First-principles data

Si at the grain boundary of a Σ13 (510)[001] symmetric tilt bicrystal of bcc Mo, 1.32 solutes per nm² of boundary; r2SCAN (remark: this method missed its lab check); ΔE_seg of the lowest-energy segregation site vs. the most stable bulk Mo site (negative = favourable): -1.05 eV
the reaction SiClN(CH3)2* → SiN(CH3)2* + Cl* on Si-terminated IrSi(011) (axes b < a < c); rev-vdW-DF2; transition-state Si–Cl bond length for the bond being broken: 2.51 angstrom; abs(ν_imag) at the TS, rigid slab: 90 cm⁻¹; net Bader charge of the adsorbate at the transition state: -0.12 e; zero-point energy correction to the forward activation energy: -0.03 eV
Mg substituting for Hf at the 180° domain wall on (010) in ferroelectric orthorhombic (Pca2_1) Hf₀.₅Zr₀.₅O₂, tetragonal pattern continued through the wall, zero offset of the polar layers, cation order of alternating c planes, one defect (q = -2) per 53 Å² of wall, located at (0, 0, 0) in the cell of the nonpolar parent; LDA on r²SCAN+rVV10 geometries (remark: not checked against measurements; the wall slides freely from some places; uncorrected for its images' field, which can attract the wall); binding energy of the defect to the domain wall, positive for attraction: 0.139 eV
amorphous Al₂O₃ with 7.2 OH/nm², MoCl5 adsorbed on a full inhibitor layer of ethanol (bound by EtOH + OH* → C2H5O* + H2O; 5.4 per nm²), at a gas pressure of 10 Pa, in a 1.11 nm² simulation cell; transition-state theory on rev-vdW-DF2//r²SCAN+rVV10 (remark: not checked against measurements; one patch of a glass that a learned potential made; the slab has a lower form; with estimated vibrations); log10 of the equilibrium fractional coverage by the intact molecule at 400 °C, ignoring reactions: -10.1
pristine W(110), reaction [C4H10O3P]H* + Hf(NEtMe)4 → [C4H10O3P]Hf(NEtMe)3* + HNEtMe (Hf(NEtMe)4 = tetrakis(ethylmethylamido)hafnium) at a full inhibitor layer of butylphosphonic acid (bound by BuPO3H2 → PC4H10O3* + ½ H2; 5.4 per nm²), less one molecule per cell,, at a gas pressure of 10 Pa, in a 1.48 nm² simulation cell; transition-state theory on optB88-vdW//r²SCAN+rVV10 (remark: not checked against measurements; a higher saddle may lie on the way; an unconfirmed saddle; the reference layer relaxed to a lower form; with estimated vibrations); Arrhenius activation energy of the reaction from the adsorbed state at 250 °C: 0.74 eV; base-10 logarithm of the unimolecular rate constant from the adsorbed state in s⁻¹ at 250 °C: 2.3; log10 of the probability of reaction per gas-surface collision at 250 °C: -9.9
a single Co adatom on Co(0001) with Ge in a quarter of its top layer; RPBE (remark: the added element's arrangement is assumed); d_min(adatom–Co) at the saddle point of the lowest-energy hopping path: 2.16 angstrom; vertical distance above the clean surface's outermost atom at the saddle of the minimum-barrier hop: 1.43 angstrom; Bader charge in the transition state (TS) of the easiest hop: 0.06 e; magnitude of the Hirshfeld atomic spin population N↑ − N↓ of the adatom at the easiest hop's saddle point: 1.93 μB
NiSi(111) surface reaction SiClN(C(CH₃)(NCH(CH₃)₂))(CH(CH₃)₂) → iPr-amd + SiCl (Ni/Si termination, all species adsorbed), iPr-amd: N,N'-diisopropylacetamidinate; harmonic transition-state theory on rev-vdW-DF2 (remark: this method missed its lab check on barriers; the surface itself rearranges); log10 k_f(200 °C) in s⁻¹: 4.6; log10 k_f(300 °C) in s⁻¹: 6.3; log10 k_f(400 °C) in s⁻¹: 7.5
zinc-blende GaP in F-43m, As on P's site, neutral, 1e20 defects/cm³; r²SCAN + T-matrix and Boltzmann transport (remark: this method missed its lab check); 200 K lattice thermal conductivity: 98.6 W m⁻¹ K⁻¹; 400 K lattice thermal conductivity: 50.2 W m⁻¹ K⁻¹; 600 K lattice thermal conductivity: 33.3 W m⁻¹ K⁻¹
ordered Hf₀.₅Zr₀.₅O₂ in Pc, H interstitial, +1 charge state, polar o-phase, Hf and Zr ordered on alternate (001) planes; r2SCAN (remark: such values missed their lab check, which had only other elements; the frozen core may make Hf's shifts 10 to 20% too large); Hf 4f E_B(defective) − E_B(pristine) in the initial-state picture for an atom 2.5 Å from the defect centre: 0.23 eV; Hf 4f E_B(defective) − E_B(pristine) in the initial-state picture for an atom 2.7 Å from the defect centre: 0.20 eV; initial-state E_B(defective) − E_B(pristine) for Hf 4f, averaged over 2 atoms 2.8 Å from the defect center: 0.14 eV
antipolar Pbca polymorph of HfO₂ with zirconium on 50% of the metal sites (each cation plane normal to the polar phase's b axis filled before the adjacent one is started), fully relaxed Hf₁₆Zr₁₆O₆₄ supercell; r²SCAN+rVV10; ECN(Zr): 6.9; mean bond distance of Zr to its bonded neighbours: 2.148 angstrom; ECN(Hf): 6.9; mean bond distance of Hf to its bonded neighbours: 2.135 angstrom; ECN(O): 3.5; mean bond distance of O to its bonded neighbours: 2.140 angstrom
wurtzite GaN alloyed with Zn and Si at 8.33% and 8.33% of the cation sites, respectively, (0001) epitaxial film, +2% biaxial strain, alloy modeled by one Ga₄₀Zn₄Si₄N₄₈ SQS; r2SCAN (remark: the same calculation in r2SCAN+rVV10 missed its lab check); ε_∞,⊥: 5.51; electronic contribution-only relative permittivity ε_∞,33, 3 ∥ c: 5.56
initially bare Ir(111), after adsorbing 7.9 Br per nm², 0.76 nm² cell; r²SCAN+rVV10; number of broken back bonds per cell: 0.0
CH₃OH on Ru(0001) precovered with 1.3 ethylbenzene molecules per nm², 1.59 nm² cell, PhEt: ethylbenzene; r²SCAN+rVV10//rev-vdW-DF2 (remark: the same calculation in rev-vdW-DF2 missed its lab check on clean surfaces; the clean surface's cell may differ in width); change in E_ads with respect to the pristine surface (positive = less strongly bound): 0.15 eV
the gas-phase dissociative electron attachment e⁻ + GeH2(OMe)2 → GeH2(OMe) + OCH3⁻; r²SCAN-D4//ωB97X-D3(BJ) (remark: not checked against measurements); reaction threshold energy from thermochemistry at 0 K: 2.21 eV
SiH₄* + Cl* -> SiH₃* + HCl* step on the Si-terminated CoSi₂(111) slab; harmonic transition-state theory on rev-vdW-DF2 (remark: this method missed its lab check on barriers; only an estimate, as no saddle converged); log10 of the reverse rate coefficient in s⁻¹ per surface site at 300 °C, for unit coverages of the reacting species: 8.5
amorphous In-Ga-O with In:Ga = 1:2, In atom (with a share of the trapped electrons; neighbours O at 2.07, 2.13, 2.18 and 2.37 Å; nearest metal In at 2.88 Å; 2.19 Å from the defect) at an O vacancy holding one H (charge -1; as H on metal; the missing O was bonded to 4 In; nearest metals In at 2.0 Å, In at 2.1 Å, In at 2.2 Å, In at 2.8 Å and Ga at 3.3 Å); r2SCAN (remark: a learned potential made the glass; metals trap two of the electrons, and in HSE06 such forms are almost never as stable as charge +1); change in atomic-sphere s occupancy Δn_s (same atom, with the defect minus without): 0.08
pre-reaction complex of the gas-phase ligand exchange WOCl₄ + SiH(CH₃)₃ → WH(O)Cl₃ + SiCl(CH₃)₃, spin singlet; ωB97X-D3(BJ); r(Si–Cl) for the bond made in the reaction: 3.58 angstrom; bond order (Mayer) of the Si–Cl bond formed on going from reactants to products: 0.00
Na₂Li₅Sn₄ in R3̄m, after r2SCAN structural relaxation; LAK + Boltzmann transport with a constant mean free path (remark: the same calculation in r2SCAN missed its lab check; so anisotropic that a polycrystal's value can lie far from the mean; numerically unsure, as it hardly conducts in one direction); apparent charge-carrier density from the modulus of the mean Hall constant at 295 K: 1.64 ×10²² cm⁻³
Pca2_1 HfO₂:Si with 3.12% Si on the cation sublattice and 1.56% uncompensated O vacancies on the O sublattice, zero stress, single Hf₃₁SiO₆₃ SQS, homogeneous polarization switching via the tetragonal phase; r²SCAN+rVV10 (remark: this method missed its lab check; real films switch at far lower fields); intrinsic coercive field from the maximum slope of the switching path, forward: 13.6 MV/cm; intrinsic coercive field for backward switching, from the steepest slope of the energy path: 11.4 MV/cm
reaction TiCl4(g) + 7/2 [AlH(CH3)2]2(g) → TiAl2(s) + 4 Al(CH3)2Cl(g) + AlH2(CH3)(g) + 5 CH4(g); ωB97M-V with measured sublimation enthalpies and rev-vdW-DF2's formation energy of the solid (remark: this method missed its lab check); enthalpy of reaction at 298 K: -2.32 eV
gas-phase reaction HfI4 → HfI3 + I; a collision-limit estimate on CCSD(T)//PBE0-D3(BJ) with Lindemann falloff (remark: not checked against measurements); common logarithm of an upper bound to k in s⁻¹ at 300 °C, N₂ bath gas at 100 Pa: -15.9
one Pt atom on free-standing monolayer h-BN with a divacancy; HSE06+rVV10 on r²SCAN+rVV10 geometries (remark: the same calculation in r2SCAN+rVV10 missed its lab check); −ΔE_ads at the most stable site, relative to the free atom: 8.25 eV; ΔE_TS for atom permeation, referenced to the gas-phase atom: -7.95 eV; relative energy of the deepest site (zero: adatom on pristine sheet): -6.69 eV; transition-state energy of through-layer migration, adatom on the pristine layer as reference: -6.40 eV
NbAs in I4₁md, free-standing 1.18 nm thick (001) film, 8 atomic layers thick, inequivalent surfaces, Nb-terminated top covered by an ordered nitrogen overlayer at 8.3 atoms nm⁻²; RPBE on rescaled r²SCAN geometries (remark: this method missed its lab check on elements' work functions); average work function of the top and bottom surfaces: 5.69 eV
gas-phase dissociation TiF4(NHMe2)⁺ (in loosely held pieces) → TiF3(NHMe2) + F⁺; ωB97M-V//ωB97X-D3(BJ) (remark: not checked against measurements); ΔE of dissociation at 0 K: 13.90 eV